Calculated properties

Crystal & Symmetry & System & Functional & Result \\
\hline
CoMnB & Fmmm & - & DFT (r2SCAN) & shear modulus μ 143 GPa; Young's modulus E 346 GPa \\
Ta2CoB2 & P4/mbm & double counting: fixed, bands: pbesol, kelvin: 600 & PBEsol+DMFT at 600 K with a fixed double counting & smaller of the magnetic-ion shares of the valence and conduction band edge states in DMFT, taken as 0 when no gap exists or a wide band sets it 0.00 % \\
FeMoO4 & P-1 & element: Fe & PBEsol+U+V & mean U_LR 8.17 eV; average metal–ligand intersite Hubbard V from linear response 1.27 eV; d-state share of the valence band edge calculated with PBEsol+U+V 27 % \\
TiV5 & C2/m & (21-1) surface & DFT (PBEsol) & electron work function 3.75 eV \\